PBE gives the (10-10) surface of C14 TaCo2 [P63/mmc] (4.1 Å film) a net magnetic moment μ of 0.32 μ_B/atom.